HSE06+rVV10 on r²SCAN+rVV10 geometries gives one Ir atom on free-standing monolayer 1H-MoS2 with one S vacancy in the upper face, at 6% biaxial tension (remark: not checked against measurements) an activation energy for passing through the sheet from above, starting from the landing site of 0.26 eV and a penetration barrier from below, relative to the landing site of 0.43 eV. HSE06+rVV10 on r²SCAN+rVV10 geometries gives lone Ru atom on a substrate-free h-BN monolayer having a single vacancy at an N site (remark: not checked against measurements; leaving the opening costs more) an activation energy for passing through the sheet from above, starting from the landing site of 4.06 eV and a penetration barrier from below, relative to the landing site of 4.06 eV. r²SCAN+rVV10 predicts that single Cu atom on freestanding pristine monolayer MoS2 in the 1H phase (remark: not checked against measurements) has a through-plane migration barrier across the sheet from the landing site of 4.06 eV. r²SCAN+rVV10 on rev-vdW-DF2 geometries gives single Ga atom on freestanding pristine monolayer TaS2 in the 1H phase (remark: not checked against measurements; noisy, as this method makes the sheet falsely magnetic) a through-plane migration barrier across the sheet from the landing site of 4.78 eV. RPBE on r²SCAN+rVV10 geometries gives lone tin atom on a free-standing one-layer 1H-MoTe2 membrane with one vacant Te column (two Te atoms missing) (remark: not checked against measurements; leaving the opening costs more) a through-plane migration barrier across the sheet from the landing site of 0.62 eV. rev-vdW-DF2 gives one Na atom on free-standing pristine monolayer 1H-TaS2 (remark: not checked against measurements) a through-plane migration barrier across the sheet from the landing site of 5.85 eV. rev-vdW-DF2 on r²SCAN+rVV10 geometries predicts that single Cd adatom on a free-standing pristine hexagonal SiO2 bilayer (remark: not checked against measurements) has a through-plane migration barrier across the sheet from the landing site of 1.68 eV. HSE06+rVV10 on r²SCAN+rVV10 geometries predicts that lone indium atom on a free-standing one-layer 1H-MoSe2 membrane with one missing Se atom in the top face (remark: not checked against measurements) has an activation energy for passing through the sheet from above, starting from the landing site of 5.08 eV and a penetration barrier from below, relative to the landing site of 4.38 eV. RPBE on r²SCAN+rVV10 geometries predicts that one Cr atom on free-standing monolayer 1H-WS2 with one S vacancy in the upper face (remark: not checked against measurements; assumes that the spin changes freely) has an activation energy for passing through the sheet from above, starting from the landing site of 4.29 eV and a penetration barrier from below, relative to the landing site of 3.02 eV. HSE06+rVV10 on r²SCAN+rVV10 geometries predicts that single Zr adatom on a free-standing pristine hexagonal SiO2 bilayer (remark: not checked against measurements; a trap on the path costs more to leave; assumes that the spin changes freely) has a through-plane migration barrier across the sheet from the landing site of 1.00 eV. rev-vdW-DF2 on r²SCAN+rVV10 geometries gives single In atom on freestanding pristine monolayer InSe (remark: not checked against measurements) a through-plane migration barrier across the sheet from the landing site of 2.00 eV. RPBE on r²SCAN+rVV10 geometries predicts that single Pb atom on a freestanding h-BN sheet, one layer thick, with a divacancy (remark: not checked against measurements; leaving the opening costs more) has a through-plane migration barrier across the sheet from the landing site of 2.74 eV. r²SCAN+rVV10 predicts that lone Pd atom on a one-layer-thick, defect-free h-BN membrane without a substrate (remark: not checked against measurements) has a through-plane migration barrier across the sheet from the landing site of 6.98 eV. rev-vdW-DF2 on r²SCAN+rVV10 geometries gives isolated Sb atom on substrate-free 1T-ZrS2 single layer with a cross-layer S vacancy pair on nearest-neighbour top and bottom sites (remark: not checked against measurements; may not be converged; the empty opening is metastable; leaving the opening costs more) a through-plane migration barrier across the sheet from the landing site of 1.53 eV. HSE06+rVV10 on r²SCAN+rVV10 geometries predicts that isolated Ir atom on defective free-standing ML GaSe (one V_Se, upper face) (remark: not checked against measurements; a trap on the path costs more to leave; from below, a trap on the path costs more to leave; assumes that the spin changes freely; leaving the opening costs more) has an activation energy for passing through the sheet from above, starting from the landing site of 4.09 eV and a penetration barrier from below, relative to the landing site of 0.15 eV. rev-vdW-DF2 on r²SCAN+rVV10 geometries predicts that one Al atom on free-standing graphene with a four-atom hole (one C and its three neighbours) (remark: not checked against measurements; leaving the opening costs more) has a through-plane migration barrier across the sheet from the landing site of 0.86 eV. rev-vdW-DF2 gives one ruthenium atom on free-standing monolayer 1H-TaS2 with oxygen in place of one sulfur of the upper face (remark: not checked against measurements; a trap on the path costs more to leave; from below, a trap on the path costs more to leave) an activation energy for passing through the sheet from above, starting from the landing site of 1.98 eV and a penetration barrier from below, relative to the landing site of 2.54 eV. r²SCAN+rVV10 predicts that isolated Na atom on substrate-free 1T-ZrS2 single layer with a cross-layer S vacancy pair on nearest-neighbour top and bottom sites (remark: not checked against measurements; the empty opening is metastable) has a through-plane migration barrier across the sheet from the landing site of 2.12 eV. RPBE on r²SCAN+rVV10 geometries gives Mg adatom on a free-standing 1T-HfS2 monolayer containing a single top-layer S vacancy (remark: not checked against measurements; may not be converged; assumes that the spin changes freely) an activation energy for passing through the sheet from above, starting from the landing site of 2.91 eV and a penetration barrier from below, relative to the landing site of 2.16 eV. RPBE on r²SCAN+rVV10 geometries predicts that one Li atom on a free-standing trigonal-prismatic (1H) MoSe2 monolayer with two adjacent Se top-bottom pairs missing (remark: not checked against measurements; assumes that the spin changes freely) has a through-plane migration barrier across the sheet from the landing site of 1.33 eV. HSE06+rVV10 on r²SCAN+rVV10 geometries gives one V atom on free-standing monolayer h-BN with a 21.8° tilt boundary of pentagons and heptagons, with B-B bonds (remark: not checked against measurements; assumes that the spin changes freely) an activation energy for passing through the sheet from above, starting from the landing site of 2.56 eV and a penetration barrier from below, relative to the landing site of 2.45 eV. r²SCAN+rVV10 gives one Sn atom on free-standing monolayer GaS with one S vacancy in the upper face (remark: not checked against measurements; from below, a trap on the path costs more to leave; assumes that the spin changes freely) an activation energy for passing through the sheet from above, starting from the landing site of 2.91 eV and a penetration barrier from below, relative to the landing site of 1.46 eV. RPBE on r²SCAN+rVV10 geometries gives one Mo atom on free-standing monolayer 1H-WS2 with two neighbouring S vacancies in the upper face (remark: not checked against measurements; assumes that the spin changes freely) an activation energy for passing through the sheet from above, starting from the landing site of 4.39 eV and a penetration barrier from below, relative to the landing site of 1.79 eV. r²SCAN+rVV10 gives one Ta atom on free-standing pristine monolayer h-BN (remark: not checked against measurements; assumes that the spin changes freely) a through-plane migration barrier across the sheet from the landing site of 3.87 eV. RPBE on r²SCAN+rVV10 geometries gives one Y atom on substrate-free monolayer 1H-MoS2 with a Mo-centred vacancy complex that includes all six S neighbours, three from each face (remark: not checked against measurements; the empty opening is metastable; leaving the opening costs more) a through-plane migration barrier across the sheet from the landing site of 0.74 eV. RPBE on r²SCAN+rVV10 geometries gives one Au atom on free-standing pristine monolayer GaSe (remark: not checked against measurements; may not be converged; a trap on the path costs more to leave) a through-plane migration barrier across the sheet from the landing site of 1.10 eV. HSE06+rVV10 on r²SCAN+rVV10 geometries gives one Bi atom on a free-standing trigonal-prismatic (1H) MoS2 monolayer with two adjacent S top-bottom pairs missing (remark: not checked against measurements) a through-plane migration barrier across the sheet from the landing site of 2.83 eV. RPBE on r²SCAN+rVV10 geometries predicts that lone Mg atom on a substrate-free h-BN monolayer having a single vacancy at an N site (remark: not checked against measurements) has an activation energy for passing through the sheet from above, starting from the landing site of 3.47 eV and a penetration barrier from below, relative to the landing site of 3.48 eV. RPBE on r²SCAN+rVV10 geometries predicts that lone strontium atom on a free-standing one-layer 1H-MoS2 membrane with one missing S atom in the top face (remark: not checked against measurements; an electronic state is unsure; assumes that the spin changes freely) has an activation energy for passing through the sheet from above, starting from the landing site of 9.12 eV and a penetration barrier from below, relative to the landing site of 7.84 eV. rev-vdW-DF2 on r²SCAN+rVV10 geometries gives Cr adatom on free-standing single-layer 1H-MoS2 containing three empty S columns about one ring (remark: not checked against measurements; assumes that the spin changes freely; leaving the opening costs more) a through-plane migration barrier across the sheet from the landing site of 0.87 eV. rev-vdW-DF2 on r²SCAN+rVV10 geometries predicts that single Ag atom on freestanding pristine monolayer MoS2 in the 1H phase (remark: not checked against measurements) has a through-plane migration barrier across the sheet from the landing site of 6.41 eV. HSE06+rVV10 on r²SCAN+rVV10 geometries gives single Ag atom on suspended graphene with a hexavacancy (one C6 ring missing) whose 6 rim atoms are each saturated with one F (remark: not checked against measurements) a through-plane migration barrier across the sheet from the landing site of 2.44 eV.